Calculated properties

GaSe (gallium selenide), 2D form by HSEsol → ionization energy 6.44 eV